G0W0@ωB97X-D3(BJ)//ωB97X-D3(BJ) predicts that gaseous TeMe(vinyl) (name: methyl(vinyl)tellurium) has a binding energy of occupied level 1 (counted from the highest, with levels of like energy grouped) of 7.7 eV.
PBEsol ΔSCF on r²SCAN+rVV10 geometries predicts that a C atom (in C12H31GaN3; bonded to 3 H and C; C-C 1.51 Å) of reacted Ga(NEt2)3 (turned into C12H31GaN3 (with H from the slab, on O)) on α-cristobalite SiO2(101) slab with single (Q3) silanols at a coverage of 4.9 nm⁻² (coverage 0.61 × 10¹⁴ cm⁻²) (remark: not checked against measurements; other products may be lower) has a core-level C 1s binding-energy shift (relative to C bonded to 3 H and C in gaseous Ga(NEt2)3) of 0.98 eV.
HSE06 hybrid DFT gives O vacancy near the amorphous ZrO2/amorphous SiO2 interface (a-SiO2 side, 1.4 Å from interface 2, local coordination 2 Si + 1 Zr) (remark: one site in one model; this method missed its lab check; includes rebonding) a mass-weighted displacement ΔQ between the charge states (+2/0) of 20.0 amu^½ Å.
DD-r²SCAN predicts that a N–C defect pair (N_{i}–C_{Si}) in silicon-I (N↑ − N↓ equivalent to 0 μB at q = +1 and 1 μB at q = 0) (remark: such values missed their lab check) has a relaxation energy (charge +1, from the geometry of charge 0) of 0.24 eV, a Huang Rhys factor (charge +1, from the geometry of charge 0) of 9.3, an effective phonon energy (charge +1, along the +1/0 configuration coordinate) of 26 meV, a relaxation energy (charge 0, from the geometry of charge +1) of 0.17 eV, a Huang Rhys factor (charge 0, from the geometry of charge +1) of 5.7 and an effective phonon energy (charge 0, along the +1/0 configuration coordinate) of 31 meV.
r2SCAN meta-GGA predicts that an Ir-on-W substitution (IrW) in WC (tungsten carbide) (P-6m2, no. 187) (rich limits from the elemental reference phases or the onset of spontaneous vacancy formation, neglecting secondary compound phases) (remark: not checked against measurements) has a solution energy (W-rich, Ir from bulk Ir) of 1.90 eV and a solution energy (C-rich, Ir from bulk Ir) of 1.44 eV.
LAK on r²SCAN geometries predicts that an O atom (bonded to 2 In, 1 Ga and 1 Zn; 3.56 Å from the defect) at an O vacancy (charge +2; the missing O was bonded to 2 In and 2 Zn; nearest metals Zn at 2.2 Å, In at 2.5 Å, Zn at 2.6 Å, In at 2.7 Å and Zn at 3.6 Å) in amorphous In-Ga-Zn oxide (In:Ga:Zn = 3:1:1) (remark: such values missed their lab check; a learned potential made the glass) has a quadrupole coupling C_Q of ¹⁷O of 2.60 MHz.
RPBE//rev-vdW-DF2 predicts that an adlayer of atomic Ni on Ni/Si-terminated NiSi(010) (axes b < a < c) (1.16 nm² cell) (remark: not checked against measurements; the surface itself rearranges; may be far too high, as forms that rebuild the surface were set aside) has a mean formation energy per adsorbate (17.3 per nm², against Ni(s)) of -0.11 eV.
DFT (PBEsol) gives the band of the O-H stretch of hydrogen-bonded OH bonded to Ga and In (one mode per cell) at the reacting site before the step O-H* + AlMe3 → O-AlMe2* + CH4 on amorphous InGaZnO4 with 6.9 OH/nm² (1.2 nm² surface cell) (remark: not checked against measurements; one small patch, and a learned potential made the glass) an infrared intensity (per cell, field normal to the surface) of 8.9 km/mol.
PBEsol ΔSCF on r²SCAN+rVV10 geometries gives a C atom (bonded to 3 H and N; C-N 1.44 Å) of intact adsorbed HfCp(NMe2)3 on bare (111) surface of cubic bixbyite In2O3 (coverage 0.56 × 10¹⁴ cm⁻²) (remark: its lab check passed, but had no case like this; at best metastable, as a reacted form is lower) a core-level C 1s binding energy (from the vacuum level of the adsorbate-free surface, calibrated to one measured line) of 290.46 eV.
rev-vdW-DF2 gives CHNH on Al-terminated ZrAl3(110) with the ZrAl₃-type (D0₂₃) structure a N-H bond length within the adsorbate of 1.03 Å.
PBEsol on HSE06 geometries predicts that a Mg–B defect pair (MgAl–BAl) in wurtzite aluminum nitride (P63mc, no. 186) (net charge 0, electron spin 1/2, roughly Cs local symmetry) has a net spin on all the Al atoms of 0.02 electrons, a net spin on all the B atoms of 0.00 electrons, a net spin on all the Mg atoms of 0.00 electrons and a net spin on all the N atoms of 0.97 electrons.
HSE06 hybrid DFT predicts that a Sn–Be defect pair (SnC–BeC) in C (carbon) (Fd-3m, no. 227) (charge +1, spin 1/2, about Cs symmetry, nucleus: Be with 6 C at 1.67 to 1.85 Å and 1 Sn at 2.08 Å, part of the defect, 3.55 Å from the atom with the most spin) has an isotropic ⁹Be hyperfine coupling a of 1.02 MHz, an axial ⁹Be hyperfine coupling b (A∥ = a + 2b) of -0.92 MHz, a quadrupole coupling eQVzz/h of ⁹Be of 1.25 MHz, a field-gradient asymmetry η of 0.55, a net spin on the atom (in its Voronoi cell) of 0.021 electrons and a net p spin on the atom (in its PAW sphere) of 0.019 electrons.